DFT results

formula	symmetry	case	functional	remark	result
(Sc, Cl) co-doped anatase TiO2 (2 Sc_Ti + 2 Cl_O in 8 f.u.)	-	lowest arrangement found, stress-free, space group P1, the ideal anatase cell's axes a ≤ b	PBEsol on r²SCAN+rVV10 geometries	this method missed its lab check	ion-clamped dielectric constant in the a direction 5.35; optical dielectric constant along the b axis 5.41; high-frequency relative permittivity parallel to the c axis 4.42
gas-phase ion-pair formation e⁻ + GeMe2(NH2)2 → GeMe(NH2)2⁺ + CH3⁻ + e⁻	-	-	CCSD(T)//ωB97X-D3(BJ)	not checked against measurements	reaction threshold energy from thermochemistry at 0 K 9.20 eV
a free-standing (112) film of 8 cation layers cut from tetragonal (P42/nmc) HfO2	-	indexed on a 3.6 × 3.6 × 5.2 Å cell, with 1 HCl taken up on each face per 36 Å² cell	PBEsol on r²SCAN+rVV10 geometries	not checked against measurements; it may have no barrier to the lower form; only metastable	surface energy γ (mean of both faces, relative to the crystal and free HCl at 0 K) 0.55 J/m^2; total energy referenced to the bulk monoclinic (P21/c) crystal and isolated HCl molecules at T = 0 K 290.2 meV per cation; adsorption energy per HCl relative to the bare film (negative if favorable) -2.623 eV
O interstitial in 1:4:1 (In:Ga:Zn) amorphous In-Ga-Zn oxide	-	at a site where it rests at charge 0 as a peroxide ion, with O bonded to In at 2.19 Å, In at 2.19 Å, and O bonded to Ga at 1.87 Å, In at 2.27 Å, Fermi level at the conduction band minimum, against ½O2	DFT (r2SCAN)	a learned potential made the glass; not checked against measurements, and a related check on crystals missed; one site in one model; includes a lasting rearrangement of the glass	ΔE_f (charge -2) -2.14 eV
otherwise clean Si(001)-2×1, with its top three layers of Ge	-	reaction H* + H* → H2(g) (recombinative desorption) at neighbouring atoms of two dimers in one row (Ge-H and Ge-H), 2.36 nm² cell	RPBE//r²SCAN+rVV10	r2SCAN+rVV10 missed its lab check on barriers; a state with two lone dangling bonds may have a lower, spin-polarized form	forward activation energy 1.11 eV; reverse barrier from the adsorbed products 0.43 eV
vacant O site in amorphous In–Zn oxide (In:Zn = 1:5)	-	mean over sites, Fermi level at the conduction band minimum, against ½O2	DD-PBE0	a learned potential made the glass; not checked against measurements; some of its traps are shallow in r2SCAN, and may ionise in a larger cell	ΔE_f (charge 0) 3.53 eV
bare NiSi(010) surface, indexed in Pnma with b as the shortest axis	-	reaction Ru(tmm)(CO)3 → Ru(tmm)(CO)2* + CO* (Ru(tmm)(CO)3 = tricarbonyl(trimethylenemethane)ruthenium) at a full inhibitor layer of aniline (bound by aniline → C6H6N* + H*; 2.7 per nm²), less one molecule per cell,, 1.13 nm² cell, gas at 10 Pa	transition-state theory on r²SCAN+rVV10	not checked against measurements; from a constrained structure, not a true saddle; other bonds change too; the slab has a lower form; the top may be a constrained point on the way into the layer; with estimated vibrations	E_a(from adsorbed state, 250 °C) in the Arrhenius rate law 0.80 eV; log10 of the forward prefactor in s⁻¹ at 250 °C, with the adsorbed state as the initial state 11.3; log10 k_fwd (k_fwd in s⁻¹, adsorbed reactant) at 250 °C 3.6; log10 of the backward rate constant (s⁻¹) at 250 °C -1.6; lg(r_f / s⁻¹) per site, reverse reaction excluded, T = 250 °C -2.5
NbRh	P2/m	-	DFT (r2SCAN)	not checked against measurements; the phonons aren't converged; the lattice has imaginary phonons at 295 K in one or more functionals	(ρλ)_xx along a, constant mean free path 6.75 ×10⁻¹⁶ Ω m²; ρ_yy λ along b in the constant-mean-free-path approximation 6.55 ×10⁻¹⁶ Ω m²; ρ·λ along zz, constant mean free path 11.8 ×10⁻¹⁶ Ω m²; ρ_xz λ in the constant-mean-free-path approximation -0.238 ×10⁻¹⁶ Ω m²; directionally averaged resistivity–mean free path product, constant-λ approximation 7.77 ×10⁻¹⁶ Ω m²
reaction NbCp(CO)3* → NbCp(CO)2* + CO* on Si-terminated NbSi2(10-12)	-	-	harmonic transition-state theory on r²SCAN+rVV10//rev-vdW-DF2	the same calculation in rev-vdW-DF2 missed its lab check on barriers; the surface itself rearranges; the barrier may be too low, as DFT didn't follow the whole path; the barrier may be far too high, as the path may not begin at the reactant's lowest pose; an earlier saddle may be higher	decadic logarithm of the forward rate coefficient in s⁻¹ at 200 °C 8.8; decadic logarithm of the forward rate coefficient in s⁻¹ at 300 °C 9.6; decadic logarithm of the forward rate coefficient in s⁻¹ at 400 °C 10.2
gaseous Mo(NtBu)2Br2⁺	-	doublet, cation of: dibromobis(tert-butylimido)molybdenum	ωB97X-D3(BJ)	-	centre-to-ligand Mo–N distance 1.726 angstrom; centre-to-ligand Mo–Br distance 2.368 angstrom; Br–Mo–Br interatomic angle 119 °; angle Br-Mo-N 109 °; N–Mo–N interatomic angle 99 °
a-InZnO (In:Zn = 5:1)	-	O atom (bonded to 2 In and 2 Zn at 1.98 to 2.17 Å), defect-free, quenched sample 1	DFT (r2SCAN)	such values missed their lab check; a learned potential made the glass	oxygen-17 quadrupolar coupling C_Q -2.27 MHz; η (EFG) 0.84
CH3CH(CH3)NC(CH3)N on the (111) surface of copper	-	-	r²SCAN+rVV10//rev-vdW-DF2	the same calculation in rev-vdW-DF2 missed its lab check	ΔE_form with CH4, NH3 and H2 gases as the energy reference 4.84 eV
am-Al2O3 with a surface OH concentration of 7.2 per nm²	-	surface Al atom (bonded to 5 O, and to O of the adsorbate; 2.0 Å below the adsorbate-free surface's top heavy atom) beside intact adsorbed EtOH, coverage 0.90 per nm²	r²SCAN ΔSCF on r²SCAN+rVV10 geometries	one small patch, and a learned potential made the glass; the surface is metastable, as it has a lower form; its calibration, in a metal, may not carry over	BE(Al 2p3/2) relative to E_vac of the surface prior to adsorption (single-line experimental calibration) 80.00 eV
gaseous TiCpH2	-	name: (cyclopentadienyl)dihydridotitanium	ωB97X-D3(BJ)	-	zero-point energy 2.591 eV
single-silanol-terminated (101) surface of α-cristobalite SiO2 with a hydroxyl density of 4.9 nm⁻²	-	etch step (*O)3Si(CH3) + H2O(g) → (*O)3Si(OH) + CH4(g) (H2O replacing CH3), 1.63 nm² cell	HSE06-D3(BJ)//r²SCAN+rVV10 with a ωB97M-V cluster correction	not checked against measurements	E_ads of the reactant (negative if bound) -0.71 eV; ΔE_rxn with reactants and products at infinite separation -1.12 eV; energy change on forming the adsorbed products from the separated reactants -1.29 eV; desorption energy E_des of the volatile product 0.17 eV
wurtzite ZnO	P63mc	La on Zn's site, charge +1, no free-carrier scattering, 1e20 defects/cm³, averaged over directions	PBEsol (partly with r²SCAN force constants) + T-matrix and Boltzmann transport	the same calculation in r2SCAN missed its lab check on dopants that give free carriers; the defect's scattering is probably a little low	κ_lat at 300 K with the defect modeled as a pure force-constant perturbation 28.9 W/m·K
one Pd adatom on free-standing graphene with a V2(H)4 divacancy, i.e. one H bonded to each of the 4 rim atoms	-	-	RPBE on r²SCAN+rVV10 geometries	not checked against measurements	penetration barrier through the sheet from the landing site 1.45 eV
the aqueous cleavage of the Si-F bond of SiH2(SiH3)-F (a cluster model of silicon after a halogen's etch) by acid hydrolysis with H3O⁺	-	3 further explicit waters, etchant at 1 mol/L, associative path	PBE0-D3(BJ)/SMD//B3LYP-D4	this method missed its lab check; probably too high, as the hydronium must stay beside the bond	ΔG of the reactant complex vs. separated reactants (25 °C) 35.3 kJ mol⁻¹; free energy ΔG of the reaction intermediate referenced to infinitely separated reactants (adduct, 25 °C) 48.5 kJ mol⁻¹; ΔG_TS2 (Si-F breaking + H transfer, T = 25 °C, relative to the free reactants) 71.3 kJ mol⁻¹; relative free energy of the product complex (PC) at 25 °C, with the sum of the isolated reactants set to zero 56.9 kJ mol⁻¹
oxygen substituting for nitrogen at the 180-degree domain wall on (10-10) in wurtzite AlN	-	the zigzag inversion boundary IDB*, charge +1, one defect per 185 Å² of wall, wall moving held flat	r²SCAN+rVV10	not checked against measurements; uncorrected for its images' field, which can attract the wall	easier-direction activation barrier for a domain-wall step across the defect 5.566 eV; migration barrier for the domain-wall step through the defect, harder direction 5.779 eV; E_a for domain-wall motion past the defect (overall, easy direction) 6.170 eV; highest overall energy barrier for domain-wall motion past the defect in the harder direction 6.170 eV
Pd3Ga7 intermetallic	Im-3m, #229	r2SCAN structure	r²SCAN+SOC	-	resistivity–mean free path product, constant-λ approximation 17.6 ×10⁻¹⁶ Ω m²
ruthenium silicide (Ru2Si)	Pnma, #62	Ru_Si-V_Si pair	DFT (r2SCAN)	not checked against measurements; its lowest form is Ru vacancy plus 2 × Ru on Si's site; a lower path may exist	ΔV_m (b axis) 5.5 Å^3; effective attempt frequency ν* from the Vineyard formula, b direction 220 THz; absolute value of the imaginary vibrational frequency of the transition state for the hop along b 6.0 THz
(100) face of cubic TaN carrying 5.2 adsorbed chlorine atoms per nm², with no adsorbates beforehand	-	reaction 1/2 Cl2(g) → Cl(surface), 0.77 nm² cell	rev-vdW-DF2//r²SCAN+rVV10	not checked against measurements; r2SCAN+rVV10's magnetism here may be an artefact; the starting surface has a lower form	mean energy change of the reaction on going from zero to this coverage -2.69 eV; mean ΔE_rxn from 2.6 nm⁻² up to this coverage -2.61 eV
wurtzite GaN with 4.17% Li and 8.33% Zr on the cation sublattice	-	stress-free, one quasi-random Ga42Zr4Li2N48 cell	r²SCAN+rVV10	-	average Z*_Born(N) for directions perpendicular to c -2.69 e; mean Z*_33 of N (3 ∥ c) -2.84 e
amorphous oxide with a metal composition of In:Ga:Zn = 2:1:1	-	In atom (bonded to 4 O; to 5 O without the defect; 2.70 Å from the defect) at an O vacancy (charge +2; the missing O was bonded to 2 In, 1 Ga and 1 Zn; nearest metals In at 2.1 Å, Zn at 2.4 Å, Ga at 2.4 Å, In at 2.7 Å and In at 3.5 Å)	LAK on r²SCAN geometries	such values missed their lab check, which had only other elements; a learned potential made the glass; the structure isn't a minimum in HSE06	¹¹⁵In quadrupolar coupling constant C_Q 285 MHz
β-Si3N4 (0001) with surface densities of 6.0 nm⁻² for NH2 and 6.0 nm⁻² for NH	-	Mo atom (in F5Mo; bonded to 5 F, and to N of the surface) of the adsorbed product of the step N-H* + MoF6 → N-MoF5* + HF, coverage 0.67 per nm²	PBEsol ΔSCF on r²SCAN+rVV10 geometries	its lab check passed, but had no case like this; its calibration, in a metal, may not carry over; the product may have lower forms; less sure, as electrons probably drifted into a level that the hole pulls down; functionals disagree widely; less sure for a transition metal in a compound	BE(Mo 3d5/2) relative to E_vac of the surface prior to adsorption (single-line experimental calibration) 235.85 eV
rock-salt magnesium oxide	-	Cu substitutional on Mg (CuMg), in its lowest form at each charge	hybrid DFT (HSE06)	the supercell may bias an open shell's anisotropy; not checked against measurements	lowest principal elastic dipole moment at charge 0 (positive sign: defect expands the lattice) -2.4 eV; intermediate eigenvalue of the elastic dipole tensor in charge state 0 (positive for lattice expansion) 0.1 eV; largest principal value of the elastic dipole tensor in charge state 0 (positive for lattice expansion) 3.5 eV
the gas-phase reaction Al(CH3CH(CH3)O)(CH3)2 + cyclo[OSiH2OSiH2] → Al(OSiH2OSiH2CH3)(CH3CH(CH3)O)(CH3)	-	second reactant: a molecular model of a siloxane ring of two Si; surface modeled: silica	ωB97X-D3(BJ)	the new group bends back onto the metal, which a surface may not allow	interatomic distance of the former Al–C bond in the product 4.10 angstrom; MBO of the broken Al–C bond in the product 0.00; d(Al–O) of the new bond in the product 1.72 angstrom; Mayer bond index for the Al-O bond formed in the product 1.03; d(Si–C) of the new bond in the product 1.85 angstrom; Mayer bond index for the Si-C bond formed in the product 1.17
gas-phase ion-pair formation e⁻ + SbH2Me → SbH2⁻ + CH3⁺ + e⁻	-	-	ωB97M-V//ωB97X-D3(BJ)	not checked against measurements	reaction threshold energy from thermochemistry at 0 K 10.80 eV
gaseous VO2⁻	-	triplet, anion of: vanadium dioxide	ωB97X-D3(BJ)	-	zero-point energy 0.137 eV
ZrSi2 (zirconium disilicide)	Cmcm, #63	[001](010) slip, between atomic planes 1.54 Å apart, axes c < a < b	DFT (r2SCAN)	not checked against measurements	γ_us (normal relaxation only) 2121 mJ/m²; fractional slip displacement at the energy maximum, relaxed only along the plane normal 0.48; τ_max (relaxed only along the normal) 25.29 GPa
In–O bond cleavage in In(OH)2(H2O)-OIn(OH)2(H2O) (In2O3 cluster model) by HF2⁻ and NH4⁺ in aqueous solution	-	3 further explicit waters, etchant at 1 mol/L, its parts already together, a path on which the metal first binds the new group	PBE0-D3(BJ)/SMD//B3LYP-D4	this method missed its lab check; includes the metal's uptake of water; the metal may hold too few waters; forms with a further bridge, which can be much lower, were left out	ΔG of the reactant complex vs. separated reactants (25 °C) -53.4 kJ mol⁻¹; free energy of the In–F bond-forming transition state TS1 relative to the isolated reactants at 25 °C -43.6 kJ mol⁻¹; relative free energy of the pre-cleavage intermediate carrying a new non-aqua ligand on the metal (25 °C, sum of isolated reactants set to zero) -63.3 kJ mol⁻¹; relative free energy of the product complex (PC) at 25 °C, with the sum of the isolated reactants set to zero -30.9 kJ mol⁻¹
bare Co(0001) vs. methylated a-SiO2 as a SiOCH model (2.8 nm⁻² Si-CH3, 1.4 nm⁻² OH)	-	initial uptake of bis(ethylcyclopentadienyl)ruthenium after the inhibitor 3-hexyne (100 Pa; a layer with a one-molecule gap in each cell wherever it stays), precursor at 10 Pa	transition-state theory on r²SCAN+rVV10 (no better than guessing on published processes)	this method missed its lab check on sticking probabilities; first steps on ideal surfaces, not a film's selectivity; one patch of a glass that a learned potential made; the limits are for a further step that takes 1 s or no time; the slab may have a lower form; this approach missed its lab check on selectivity; uptake on Co(0001) is rough; uptake on SiOCH may be too high	lower limit of log10 of the uptake-rate ratio Co(0001)/SiOCH at 150 °C 11.7; upper estimate of log10 of the uptake rate on Co(0001) relative to SiOCH at 150 °C 15.6